Calculated properties

BaCa2Ti2H14 (I4/mmm), V(H)^{0} center (4-fold site), 38-atom cell, from the pure elements by HSE -> E_form 0.65 eV
Cu2NiZnTe4 (I-42m), Ag(Cu) center, 1 in 8 by r²SCAN -> lattice parameter along the a axis 5.895 Å, lattice constant c 11.79 Å, average distance from the dopant site to its 4 nearest neighbors 2.725 Å, ΔV_atom/V_atom 1.385 %
Sr4BiBr5 (C2/m), (100) surface, 9.2 Å film by r2SCAN+D4 -> surface energy σ 0.22 J/m2
CsCu3S2 (P-3m1), Cl(S) center, 1 in 12 by WC (remark: doubtful: it includes the strain energy of another functional's geometry) -> energy of substitution 1.30 eV
Ga3Al5N7As (Cm), Zn(Ga) center (site 1 of 3), 1 in 6 by r²SCAN -> DOS near EF (about ±0.4 eV) 0.023 states/eV per atom
HfNbSn2S8 (P3m1), Sb(Sn) center (site 2 of 2), 1 in 6 by r2SCAN+D3(BJ) -> lattice parameter along the a axis 3.591 Å, lattice constant c 23.81 Å, average distance from the dopant site to its 6 nearest neighbors 2.597 Å, ΔV_atom/V_atom 0.224 %
Lu4Rh7Ge6 (Im-3m) by r2SCAN+SOC -> DOS near EF (about ±0.4 eV) 0.383 states/eV per atom
Na2PuCl6 (C2/m) by GGA-PBEsol -> average distance between Na and its 5 nearest neighbours 2.815 Å
Mn2Co2SiGe (Pmn21) by GGA-PBEsol -> electron spin polarization in an energy window around EF -25.12 %, highest spin moment of any atom 2.899 Bohr magnetons, ΔE_mix vs. Pnma MnCoSi and Pnma MnCoGe 4.680 meV atom⁻¹
Zr2AgAuZn4 (Amm2) by r2SCAN+rVV10+SOC (remark: doubtful: it includes the strain energy of another functional's geometry) -> ΔE_mix vs. Cmcm ZrAuZn2 and Cmcm ZrAgZn2 2.864 meV atom⁻¹
MoPtPdNi (P4mm), neutral Pt-on-Ni antisite, 32-atom cell, from the pure elements by HSE (remark: doubtful: it includes the strain energy of another functional's geometry) -> E_form -0.65 eV
cristobalite-type germania (P41212), Ni(Ge) center, 1 in 8 by PBEsol+U -> net spin magnetic moment per cell 4 Bohr magnetons, highest spin moment of any atom 2.111 Bohr magnetons
ScTeS (Cmcm), I substituting for Te, 1 in 12 by GGA-PBEsol -> DOS near EF (about ±0.4 eV) 0.334 states/eV per atom
C40 vanadium disilicide by OFR2 -> DOS near EF (about ±0.2 eV) 0.565 states/eV per atom
YScN2 (C2/m) by r²SCAN -> lattice parameter along the a axis 10.50 Å, length of lattice vector b 4.733 Å, lattice constant c 9.390 Å
wurtzite beryllia (P63mc), P(O) center, 6.25% P by HSE -> computed widest gap in the density of states around EF 4.266 eV, computed highest occupied to lowest unoccupied eigenvalue gap 1.889 eV, net spin magnetic moment per cell 1 Bohr magnetons, highest spin moment of any atom 0.348 Bohr magnetons [experiment: undoped BeO (P63mc): band gap = 10.6 eV]